First-principles data

compound & space group & system & theory & remark & result \\
\hline
ScAgGa & P-6m2 & +0.75% uniaxial strain along [1-100] & r2SCAN & without LO-TO splitting & highest zone-center phonon frequency 210 cm-1 \\
HfTiNbN3 & I4mm & - & PBEsol & - & lowest optical phonon at the zone centre (negative if imaginary) 131.1 cm⁻¹ \\
Ti$_2$Ta$_5$W & C2 & - & LDA & - & density of states within about 0.4 eV of the Fermi level 1.302 states/eV per atom \\
NiSbSe & Pmn2$_1$ & in the unit cell of CuSbSe & HSE06 & - & computed band gap 0.0 eV \\
Ni$_3$Sb & I4/mmm & - & r2SCAN & - & phonon-limited resistivity at 300 K 14 μΩ cm \\
Ti$_2$W$_7$ & P-3m1 & - & r²SCAN-L & - & density of states within about 0.2 eV of the Fermi level 0.773 states/eV per atom \\
Mo$_2$P$_3$ & P-6m2 & (0001)-plane biaxial strain: +0.75% & HISS & - & lowest optical phonon at the zone centre (negative if imaginary) 156.2 cm⁻¹ \\
lutetium oxyfluoride (LuOF) & P2$_1$/c & - & r2SCAN & - & lowest optical phonon at the zone centre (negative if imaginary) 71.98 cm⁻¹; mean electronic relative permittivity 3.141; long-wavelength refractive index (mean over directions) 1.772 \\
InAl5As4Sb2 & P3m1 & - & PBEsol & - & formation energy -0.3 eV/atom \\
V$_3$WRu$_2$ & P4/mmm & - & LDA & - & volume 13 Å³/atom \\
YPt$_2$Li & I4/mmm & - & PBEsol & - & elastic Debye temperature 214.4 K \\
Ca3Si5 & P-62m & - & LDA & - & formation energy -0.5 eV/atom \\
CrAuTe$_4$ & P2/m & - & PBEsol+DMFT & not the ground state & largest lasting moment of a d shell in the paramagnet 3.447 μB; largest instantaneous moment of a d shell 3.651 μB \\
Ti$_6$PtAl & Pm-3 & - & r2SCAN & - & phonon-limited resistivity at 300 K 99 μΩ cm \\
GaAl2SbAs2 & Imm2 & - & PET-OMAD-S (machine-learned potential) & - & elastic Debye temperature 316.5 K \\
Co$_2$Ga$_2$Ge & P-3m1 & - & SevenNet-0 (machine-learned potential) & - & elastic constant C44 34.25 GPa; Poisson's ratio (Hill average) 0.376; longitudinal speed of sound in a polycrystal 4.811 km/s; transverse speed of sound in a polycrystal 2.142 km/s; elastic Debye temperature 300.7 K \\